CdMgO₄Zn₂ (No. 121)
functional: r2SCAN meta-GGA
single-axis rms displacement u_rms (Mg, 0 K): 0.050 Å
single-axis rms displacement u_rms (Cd, 0 K): 0.041 Å
single-axis rms displacement u_rms (Zn, 0 K): 0.044 Å
single-axis rms displacement u_rms (O, 0 K): 0.055 Å

WSe2 (P63mc), holes
functional: r2SCAN with spin–orbit coupling
remark: The undoped crystal's own electrons and holes change the coefficient by 10 μV/K or more up to 10¹⁸ per cm³ at 900 K, and the second set's often at heavier doping and lower temperature too. Those values hang on the gap, and on giving electrons and holes the same relaxation time. r2SCAN usually makes a gap too narrow. HSE06 gives these bands a gap of 1.46 eV
Seebeck coefficient α for a doping density of 1e+18/cm³ at 300 K: 484 uV/K
Seebeck coefficient α for a doping density of 1e+19/cm³ at 300 K: 290 uV/K
Seebeck coefficient α for a doping density of 1e+20/cm³ at 300 K: 137 uV/K
Seebeck coefficient α for a doping density of 1e+21/cm³ at 300 K: 38 uV/K

FLaO₃Si (No. 190), 600 K
functional: r2SCAN meta-GGA
κL,a: 1.4 W m⁻¹ K⁻¹
LTC along the b-axis: 1.4 W m⁻¹ K⁻¹
c-axis lattice thermal conductivity: 1.3 W m⁻¹ K⁻¹

Ba2CaCrN4 (Pmmn)
functional: r2SCAN meta-GGA
remark: has imaginary modes; without LO-TO splitting
highest Γ-point phonon frequency: 874 cm⁻¹

Ba₂Cu₂S₅U (No. 12)
functional: r2SCAN and HSE06
wavenumber of the highest-lying longitudinal polar phonon: 342 cm⁻¹

As₂NiZr₂ (No. 194)
functional: r2SCAN meta-GGA
temperature coefficient of resistivity at 300 K: 0.36 % per K
electrical resistivity at 77 K: 7.0 μΩ-cm
8 nm wire resistivity at 300 K along the best of three axes: 90 μΩ-cm
current-weighted electron mean free path at 300 K: 12 nm
Drude scattering time τ at 300 K: 22 fs
electronic contribution to the thermal conductivity at 300 K (Wiedemann–Franz law): 18 W m⁻¹ K⁻¹

AsLaS (No. 62)
functional: r2SCAN meta-GGA
percent change in lattice parameter a per 1% change in volume: 0.37
per cent change in b-axis length for a unit-cell volume change of 1 per cent: 0.28
percent expansion of the c axis for 1% volume expansion: 0.34

CsGdO₁₂P₄ (No. 14)
functional: r2SCAN meta-GGA
mean force-constant self-term for Cs: 39 N/m
mean force-constant self-term for Gd: 218 N/m
mean force-constant self-term for P: 1025 N/m
mean force-constant self-term for O: 384 N/m